At the r2SCAN level, Zr(La) (next to 7 Ga) in orthorhombic Ga3La4Rh (space group Pmm2) (1 in every 16 substituted) shows an energy of substitution of 0.71 eV.
According to r2SCAN+D3(BJ)-ATM, Br(S) (site 3 of 6) in monoclinic AsS6Sb3 (space group P21/m) (1 in every 24 substituted) (remark: doubtful) has an energy of substitution of -0.49 eV.
At the r2SCAN+rVV10 level, Mn(Rh) in L12 Rh3Ta (1 in every 24 substituted) shows an energy of substitution of 0.46 eV.
According to r2SCAN+D3(BJ)+SOC, P(S) in orthorhombic copper silver sulfide (space group Cmcm) (1 in every 8 substituted) (remark: doubtful: it includes the strain energy of another functional's geometry) has an energy of substitution of 0.78 eV.
According to r2SCAN, Na substituting for Sr (next to 12 Al and 4 Sr) in Sr3CaAl8 (space group P3m1) (1 in 9) has an energy of substitution of 0.81 eV.
According to optB88-vdW, Ag(Au) (site 1 of 2) in trigonal AuIn2 (space group P31m) (1 in every 9 substituted) (remark: doubtful: it includes the strain energy of another functional's geometry) has an energy of substitution of 0.55 eV.
According to revTPSS, Mo(Fe) in rhombohedral FeNb2V3 (space group R-3m) (1 in every 4 substituted) (remark: doubtful: it includes the strain energy of another functional's geometry) has an energy of substitution of 0.20 eV.
At the HSE06 level, Ni(Pt) (site 5 of 6) in monoclinic Pd4Pt6Si5 (space group C2) (1 in every 12 substituted) (remark: doubtful: it includes the strain energy of another functional's geometry) shows an energy of substitution of 0.86 eV.
At the r2SCAN+D3(BJ)-ATM level, Br(Se) in 2H-niobium(IV) selenide (1 in every 16 substituted) (remark: doubtful: the cells may differ in a second way, such as a distortion that only some of them made, so their differences needn't come from the stated change) shows an energy of substitution of -0.82 eV.
At the PET-MAD-S 1.6 (machine-learned potential) level, Ru substituting for Nb in WC-type NbN (space group P-6m2) (1 in 18) shows an energy of substitution of 3.47 eV.
According to LDA, Ge(N) (site 2 of 2) in orthorhombic calcium silicon nitride (space group Pna21) (1 in every 16 substituted) (remark: doubtful: it includes the strain energy of another functional's geometry) has an energy of substitution of 6.01 eV.
According to rev-vdW-DF2, As(Sn) (next to 2 Ge and 2 Si) in triclinic Ge4SiSn (space group P1) (1 in every 4 substituted) (remark: doubtful: it includes the strain energy of another functional's geometry) has an energy of substitution of 0.24 eV.